DFT results

Within PBEsol ΔSCF on r²SCAN+rVV10 geometries, a surface O atom (bonded to H and Si, and to Al of the adsorbate; 0.1 Å below the adsorbate-free surface's top heavy atom) beside the adsorbed product of the step O-AlMe2* + H2O → O-AlMe(OH)* + CH4 (earlier: AlMe3 monomer binds at O-H and loses Me as CH4) on α-cristobalite SiO2(101) with 4.9 single silanols per nm² (coverage 0.61 per nm²) (remark: its lab check passed, but had no case like this; the product may have lower forms) is found to have an E$_{B}$(O 1s) (adsorbate-free surface E$_{vac}$ = 0, calibrated to one experimental line) of 539.90 eV and an O 1s chemical shift referenced to the substrate's own O 1s line of 1.96 eV.